Simulation summary

cubic Al2Be3Co (P4332, cubic) / r2SCAN / D_calc 3.75 g cm⁻³ / atomization energy per atom 4.14 eV/atom / density of states at the Fermi energy 0.338 per eV per atom
L12 ScAl3 (Pm-3m) / r2SCAN / D_calc 3.06 g cm⁻³ / energy relative to competing phases -83 meV per atom / atomization energy per atom 4.18 eV/atom / density of states at the Fermi energy 0.30 per eV per atom [experiment: density = 3.032 g/cm³ (X-ray density)]
monoclinic AgLiO2 (P21/c, monoclinic) / r2SCAN+rVV10 / D_calc 5.54 g cm⁻³ / energy relative to competing phases 12 meV per atom / atomization energy per atom 3.53 eV/atom
monoclinic I4MgSn (C2/m, monoclinic) / r2SCAN+rVV10 / D_calc 4.78 g cm⁻³ / energy relative to competing phases 15 meV per atom / atomization energy per atom 2.71 eV/atom
rhombohedral ClGeS3 (R32, rhombohedral) / r2SCAN+D4 / D_calc 2.33 g cm⁻³
tetragonal Be3Br2Te2 (I-42d, tetragonal) / r2SCAN+rVV10 / D_calc 4.44 g cm⁻³ / energy relative to competing phases 21 meV per atom / atomization energy per atom 3.53 eV/atom
YIn(PO4)2 (I-4m2) / r2SCAN / D_calc 4.73 g cm⁻³ / energy relative to competing phases 28 meV per atom / atomization energy per atom 5.75 eV/atom
SrY4Si4 (Pmmn) / r2SCAN / D_calc 4.09 g cm⁻³ / atomization energy per atom 4.86 eV/atom / density of states at the Fermi energy 0.54 per eV per atom
triclinic Br2NbSe2 (P-1, triclinic) / r2SCAN+rVV10 / D_calc 5.23 g cm⁻³ / energy relative to competing phases -17 meV per atom / atomization energy per atom 3.93 eV/atom
tetragonal H3SnTi2 (P4/nmm, tetragonal) / r2SCAN / D_calc 5.34 g cm⁻³ / energy relative to competing phases 76 meV per atom / atomization energy per atom 3.67 eV/atom / density of states at the Fermi energy 0.43 per eV per atom
orthorhombic Li2O6TeTi (Pnn2, orthorhombic) / r2SCAN+rVV10 / D_calc 4.59 g cm⁻³ / energy relative to competing phases -18 meV per atom / atomization energy per atom 5.02 eV/atom
1T-Sc2CCl2 (P-3m1) / r2SCAN / D_calc 3.06 g cm⁻³ / energy relative to competing phases -61 meV per atom / atomization energy per atom 5.48 eV/atom
monoclinic INbO6 (P21, monoclinic) / r2SCAN+D4 / D_calc 5.29 g cm⁻³ / energy relative to competing phases 73 meV per atom
rhombohedral LiSe5Zr4 (R3m, rhombohedral) / r2SCAN / D_calc 6.35 g cm⁻³ / energy relative to competing phases 9 meV per atom / atomization energy per atom 5.24 eV/atom / density of states at the Fermi energy 0.39 per eV per atom
NaCuTe (P4/nmm) / r2SCAN+rVV10 / D_calc 5.37 g cm⁻³ / energy relative to competing phases 30 meV per atom / atomization energy per atom 3.16 eV/atom
MgRh2Ge (Pnma) / r2SCAN / D_calc 8.38 g cm⁻³ / energy relative to competing phases 94 meV per atom / atomization energy per atom 4.66 eV/atom / density of states at the Fermi energy 0.48 per eV per atom
monoclinic LuNi3P4Ru3 (Pm, monoclinic) / PBEsol / D_calc 9.22 g cm⁻³ / density of states at the Fermi energy 0.46 per eV per atom
trigonal BaSi2 / PBE / D_calc 4.19 g cm⁻³ / energy relative to competing phases 10 meV per atom / atomization energy per atom 4.04 eV/atom / density of states at the Fermi energy 0.31 per eV per atom [experiment: density = 4.26 g/cm³ (high-pressure form, EuGe2 type)]
rhombohedral AgI3Tl2 (R-3, rhombohedral) / r2SCAN+rVV10 / D_calc 7.23 g cm⁻³ / energy relative to competing phases -8 meV per atom / atomization energy per atom 2.63 eV/atom
Zr2Ga2SiTe (Cmcm) / r2SCAN+rVV10 / D_calc 6.78 g cm⁻³ / energy relative to competing phases 89 meV per atom / atomization energy per atom 4.93 eV/atom / density of states at the Fermi energy 0.49 per eV per atom
orthorhombic BNa2O3Rb (Pmmn, orthorhombic) / r2SCAN / D_calc 3.32 g cm⁻³ / energy relative to competing phases -31 meV per atom / atomization energy per atom 4.66 eV/atom
triclinic F16MgNiSb2 (P-1, triclinic) / r2SCAN+rVV10 / D_calc 4.00 g cm⁻³ / energy relative to competing phases 25 meV per atom / atomization energy per atom 3.80 eV/atom
CaLu2O4 (Cmcm) / r2SCAN / D_calc 8.08 g cm⁻³ / energy relative to competing phases 44 meV per atom / atomization energy per atom 6.79 eV/atom [experiment: CaLu2O4 (CaFe2O4 type, Pnma): density = 8.09 g/cm³ (single crystal, X-ray diffraction)]
orthorhombic CrGeLiO4 (Pmc21, orthorhombic) / r2SCAN+U / D_calc 4.88 g cm⁻³ / energy relative to competing phases 49 meV per atom [experiment: CrGeLiO4 (spinel, Fd-3m): density = 4.72 g/cm³ (X-ray density)]
La2MgGa2 (P4/mbm) / PBEsol / D_calc 5.66 g cm⁻³ / density of states at the Fermi energy 1.29 per eV per atom
trigonal BPt3Tc (P3m1, trigonal) / r2SCAN / D_calc 17.10 g cm⁻³ / energy relative to competing phases 185 meV per atom / atomization energy per atom 5.98 eV/atom / density of states at the Fermi energy 0.70 per eV per atom
orthorhombic Pb2Y (Cmcm, orthorhombic) / PBE / D_calc 9.59 g cm⁻³ / energy relative to competing phases -23 meV per atom / atomization energy per atom 3.75 eV/atom / density of states at the Fermi energy 0.57 per eV per atom
monoclinic Li5O6Re (C2/m, monoclinic) / r2SCAN+rVV10 / D_calc 5.21 g cm⁻³ / energy relative to competing phases -125 meV per atom / atomization energy per atom 4.94 eV/atom
trigonal AuTe2Y (P3m1, trigonal) / r2SCAN / D_calc 7.26 g cm⁻³ / atomization energy per atom 4.00 eV/atom
orthorhombic La2O4Pr2Se3 (Amm2, orthorhombic) / HSE06 / D_calc 6.25 g cm⁻³ / energy relative to competing phases -2 meV per atom
hexagonal GaO3Y (P63cm, hexagonal) / r2SCAN / D_calc 5.58 g cm⁻³ / energy relative to competing phases 38 meV per atom / atomization energy per atom 6.09 eV/atom
tetragonal CeCo2Ge2 (I4/mmm, tetragonal), spin-unpolarized / r2SCAN / D_calc 8.35 g cm⁻³ / atomization energy per atom 4.72 eV/atom / density of states at the Fermi energy 0.994 per eV per atom